α-cristobalite SiO2(101) with a single-silanol surface concentration of 4.9 × 10¹⁴ cm⁻², reaction Si-O-H* + Ti(OMe)4 → Si-O-Ti(OMe)3* + MeOH (next cycle's ligand exchange; following O-H* + SiCl4 → O-SiCl3* + HCl and then O-SiCl3* + H2O → O-SiCl2(OH)* + HCl and then O-SiCl2(OH)* + H2O → O-SiCl(OH)2* + HCl and then O-SiCl(OH)2* + H2O → O-Si(OH)3* + HCl; the grafted Si is bonded to one O of the surface), 1.63 nm² cell by HSE06-D3(BJ)//r2SCAN+rVV10 -> computed initial band gap Eg of the thin slab with its surface states 7.65 eV, ε_HOMO of the starting slab relative to the vacuum level -8.90 eV, lowest unoccupied orbital energy of the unreacted slab on the vacuum scale -1.25 eV, computed transition-state bandgap of the thin slab with surface states included 5.62 eV, computed HOMO–LUMO gap of the thin slab after reaction (including surface states, any gaseous by-product removed) 5.75 eV, vacuum-referenced highest occupied level of the reacted slab once any volatile product has desorbed -7.81 eV